First-principles data

Crystal  Symmetry  Functional  Result
NiPtP4  Pna2_1, no. 33  the study of doping limits (r2SCAN, against HSE06's band edges)  p-type doping limit above the VBM -0.62 eV; depth of the n-type pinning level below the bottom of the conduction band -0.96 eV
NaLiMgZn2Sn2S8  P-4, no. 81  the study of doping limits (r2SCAN, against HSE06's band edges)  p-type doping limit above the VBM 1.54 eV; depth of the n-type pinning level below the bottom of the conduction band 0.56 eV; lower of the n-type and p-type doping limits 0.56 eV
Cu5Mg9BeAl5Te20  I-4, no. 82  the study of doping limits (r2SCAN+rVV10, against HSE06's band edges)  p-type doping limit above the VBM 0.61 eV; depth of the n-type pinning level below the bottom of the conduction band 1.39 eV; lower of the n-type and p-type doping limits 0.61 eV
ZnAl2SiP4  I-42m, no. 121  the study of doping limits (r2SCAN, against HSE06's band edges)  p-type doping limit above the VBM 0.55 eV; depth of the n-type pinning level below the bottom of the conduction band 0.19 eV; lower of the n-type and p-type doping limits 0.19 eV
HfSn3O8  P2/m, no. 10  the study of doping limits (r2SCAN, against HSE06's band edges)  p-type doping limit above the VBM 0.66 eV; depth of the n-type pinning level below the bottom of the conduction band -1.46 eV
BaSnS3  Pnma, no. 62  the study of doping limits (r2SCAN+rVV10, against HSE06's band edges)  p-type doping limit above the VBM 0.22 eV; depth of the n-type pinning level below the bottom of the conduction band -0.49 eV; larger of the doping-limit offsets E_C − E_lim(n) and E_lim(p) − E_V 0.22 eV
Ga2SbS2  P3  the study of doping limits (r2SCAN+rVV10, against HSE06's band edges)  p-type doping limit above the VBM -0.79 eV
Mg5Zn3O8  I4/mmm  the study of doping limits (r2SCAN, against HSE06's band edges)  p-type doping limit above the VBM -0.02 eV; depth of the n-type pinning level below the bottom of the conduction band 0.61 eV
chalcopyrite ZnSiP2  -  the study of doping limits (r2SCAN, against HSE06's band edges)  p-type doping limit above the VBM -0.06 eV; depth of the n-type pinning level below the bottom of the conduction band -0.05 eV; larger of the doping-limit offsets E_C − E_lim(n) and E_lim(p) − E_V -0.05 eV
GeSi7  P63mc  the study of doping limits (r2SCAN+rVV10, against HSE06's band edges)  p-type doping limit above the VBM -1.53 eV; depth of the n-type pinning level below the bottom of the conduction band -1.20 eV
NaYZn2S4  P-3m1, no. 164  the study of doping limits (r2SCAN+rVV10, against HSE06's band edges)  p-type doping limit above the VBM 0.36 eV; depth of the n-type pinning level below the bottom of the conduction band 0.24 eV
BaSrO2  P4/mmm  the study of doping limits (r2SCAN, against HSE06's band edges)  p-type doping limit above the VBM 0.17 eV; depth of the n-type pinning level below the bottom of the conduction band 0.23 eV
CuAlI4  P-42c, no. 112  the study of doping limits (r2SCAN+rVV10, against HSE06's band edges)  p-type doping limit above the VBM -0.07 eV; depth of the n-type pinning level below the bottom of the conduction band 2.33 eV
KCuZrSe3  Cmcm, no. 63  the study of doping limits (r2SCAN, against HSE06's band edges)  p-type doping limit above the VBM -0.65 eV; depth of the n-type pinning level below the bottom of the conduction band -0.10 eV
GaGe2As  Pmn2_1, no. 31  the study of doping limits (r2SCAN, against HSE06's band edges)  p-type doping limit above the VBM -0.60 eV
SrBiSbO6  P312  the study of doping limits (r2SCAN, against HSE06's band edges)  p-type doping limit above the VBM 1.70 eV; depth of the n-type pinning level below the bottom of the conduction band -0.84 eV